Computed values

rhombohedral Mo3AsP2 [#155], R32 configuration, 67% heteroatomic pairs by WC -> average DOS within approximately ±0.4 eV of the Fermi level 0.434 states/eV per atom
rhombohedral LiLa2FeO6 [#148], (11-20) biaxial strain, ε = -3% by MVS (remark: not the ground state) -> net spin moment 0.3 μB per atom
triclinic In8GaSi [#1] by DFT (PBEsol) -> cell volume per atom 24 Å³ per atom
orthorhombic SrPd2AsP3 [#44], (010) biaxial strain, ε = +0.8% by r2SCAN+SOC -> cell volume per atom 20 Å³ per atom
monoclinic FeAsP [#10] by SCAN+rVV10 -> formation energy per atom -0.3 eV/atom
tetragonal Ti3VRh4 [#139] by PBEsol+DMFT -> largest persistent d-electron local moment in the paramagnet 1.274 μB, largest instantaneous d-electron local moment 2.212 μB, m*/m_band 1.606
tetragonal TiNi2Pt [#123], (001) biaxial strain, ε∥ = +3%, ε⊥ = 0 by N12 (remark: doubtful: the average over energy may be far from the value at the Fermi level itself, and can even change the other way) -> average DOS within approximately ±0.2 eV of the Fermi level 0.725 states/eV per atom
tetragonal BaPtIrGe2 [#119] by MS0 -> formation energy per atom -0.7 eV/atom
cubic V4RhPt [#216], (001) biaxial strain, ε = +2.4% by DFT (r2SCAN) -> average DOS within approximately ±0.2 eV of the Fermi level 0.831 states/eV per atom, E_strained − E_unstrained 12.45 meV/atom, mean in-plane stress σ∥ (positive = tensile) 6.130 GPa
rhombohedral ScBiFe2O6 [#146], spins antiparallel between neighbouring (0001) planes by rVV10+U -> net spin moment 0.0 μB per atom
SrSc2S3O [Cmc21], +0.75% biaxial strain in the (001) plane by DD-RSH-CAM -> theoretical lowest direct bandgap 2.611 eV
tetragonal VNbWRu3 [#99] by PET-MAD-S 1.6 (machine-learned potential) -> C44 38.81 GPa, Poisson's ratio (Hill) 0.381, vL (polycrystal) 4.977 km/s, aggregate shear-wave velocity VS 2.185 km/s, Debye temperature (elastic) 299.7 K